Simulation summary

[PBEsol] Ba2ThCu2Se5 [C2/m]: lowest optical phonon at the zone centre (negative if imaginary) = 54.91 cm⁻¹